Calculated properties

Within DFT-HSE06, substitutional bismuth on the aluminum site in Al3GaP4 (space group P-43m, cubic) (ordered alloy) is found to have a maximum stable charge state of 2 e and a minimum stable charge state of 0.00 e.
Within LAK on r2SCAN geometries, an O atom (bonded to 2 Ga and 1 Zn at 1.84 to 1.95 Å) (the lower in coupling of 2 such) in non-crystalline In–Ga–Zn oxide with [In]:[Ga]:[Zn] = 1:3:6 (sample 8, generated by quenching, no defect introduced) (remark: such values missed their lab check; a learned potential made the glass) is found to have a C_Q (e²qQ/h) of ¹⁷O of 3.75 MHz.